Crystal; Space group; Functional; Remark; ΔE_f [eV/atom]
TlGaBi2; P-4m2, no. 115; MACE-MPA-0 (machine-learned potential); doubtful; 0.05